Computed values

Formula	Space group	Theory	net magnetization [Bohr magnetons per atom]
Fe8V7O24	P1	r2SCAN+U	0.7